At the DFT (PBEsol) level, a neutral Se-on-S antisite in PdSeS (space group P212121) (24-atom cell, from the pure elements) shows a formation energy of 0.10 eV.
According to PET-OMAD-S (machine-learned potential), the (010) surface of Nb2S5 (space group Pmmn) (15.1 Å film) has a surface energy of 0.55 J/m².
Experiment gives bulk CaCl2 (Pnnm) a band gap of 10.5 eV (single crystal, XPS and quantum yield). According to DFT (PBE), the (111) surface plane of CaCl2 (calcium dichloride) (space group Fm-3m) (7.6 Å thick) has a calculated smallest direct gap of 5.272 eV.
According to DFT (PBEsol), the (101) surface plane of tetragonal thallium indium selenide (7.8 Å thick) has an ionization energy of 4.93 eV.
At the PBEsol+U level, BeF6Pd (space group R-3) shows a calculated widest gap near the Fermi level of 1.380 eV and a calculated gap between filled and empty levels of 1.380 eV.
At the optB88-vdW level, the (100) surface plane of Ge2Pd2Sr (space group I4/mmm) (6.6 Å thick) shows a density of states within about 0.2 eV of the Fermi level of 0.462 states/eV per atom.
At the DFT (PBEsol) level, the (100) surface plane of FeNi2Pd (space group I4/mmm) (5.4 Å thick) shows a surface energy of 2.39 J/m².
At the DFT-LDA level, AgAl2CuS4 (space group I-4) shows a transverse speed of sound in a polycrystal of 2.656 km/s and an elastic Debye temperature of 333.4 K.
According to WC, the (100) surface plane of ordered Zr0.5Ti0.5Si (space group Pmn21) (7.5 Å thick) has a density of states within about 0.2 eV of the Fermi level of 0.594 states/eV per atom.
At the DFT-LDA level, ordered SrZr0.5Ti0.5O3 (space group I4/m) shows a lattice constant a of 5.552 Å, a lattice constant c of 8.016 Å, a density of 5.514 g/cm³, a mean distance to the nearest neighbour of 2.076 Å and a shortest distance between two atoms of 1.940 Å.
According to PBE+D3(BJ), ordered Hf0.75Zr0.25PI (space group P3m1) has an elastic constant C33 of 48.05 GPa, an elastic constant C44 of 14.26 GPa, a highest zone-centre vibration of the computed cell of 329.4 cm⁻¹, an energy of mixing from ZrPI and HfPI in the P3m1 structure of 0.213 meV/atom and a Poisson's ratio (Hill average) of 0.203.
According to PET-OMat-S (machine-learned potential), PdPtSr (space group Imma) has a shear modulus (Hill average) of 38.90 GPa, a Young's modulus (Hill average) of 102.7 GPa, a highest zone-centre vibration of the computed cell of 194.0 cm⁻¹, an energy of mixing from SrPt2 and SrPd2 in the Fd-3m structure of -4.750 meV/atom, a Poisson's ratio (Hill average) of 0.320 and a longitudinal speed of sound in a polycrystal of 3.745 km/s.